Simulation summary

crystal; symmetry; case; functional; remark; energy of formation [eV per atom]
ordered Cd0.8Zn0.2Se; I-4; -; r²SCAN; -; -0.77
CuGaMg4; C2/c; -; LDA; doubtful: it includes the strain energy of another functional's geometry; -0.09
Hf3Se8Sn; P2/m; 2D slab, 1-layer-thick film; rev-vdW-DF2; doubtful: it includes the strain energy of another functional's geometry; -0.99
CoRuScZr; P4mm; -; MACE-MPA-0 (machine-learned potential); -; -0.50
Mo13Ta3; Pm-3m; -; HSE06; -; -0.10
ordered ScTe2.5S0.5; Cm; -; PET-OMAD-S (machine-learned potential); doubtful: it includes the strain energy of another functional's geometry; -0.78
ordered Mg0.5Hg0.5Te; I-42d; -; HSE06; -; -0.65
Sc2ZnN; Cmcm; -; PBEsol; -; -1.21
AlCo2Ir; P4/mmm; -; PBEsol; -; -0.21
BiRhS2; R-3m; -; PET-OMat-S (machine-learned potential); -; -0.36
Al3Ni2Pd; P4/mmm; -; MS0; doubtful: it includes the strain energy of another functional's geometry; -0.80
AgCl3Co; Cmc21; -; r2SCAN+rVV10; "not the ground state; doubtful: it includes the strain energy of another functional's geometry"; -0.86
Bi2La3Te; Immm; -; optPBE-vdW; doubtful: it includes the strain energy of another functional's geometry; -1.30
La2Ni2Zn; Immm; -; PBEsol; -; -0.34
NiPtSb4; P2/m; -; WC; doubtful: it includes the strain energy of another functional's geometry; -0.24
AuSbSn2; R-3m; -; PET-OMat-S (machine-learned potential); -; -0.10